Mg2ZnO3 (Immm), (010) surface, 8.6 Å film / PBE+D3(BJ) / EA: 2.76 eV
orthorhombic PdNiGe2 (Pmc2_1, no. 26) / BLYP / density of states within about 0.2 eV of the Fermi energy: 0.256 states/eV per atom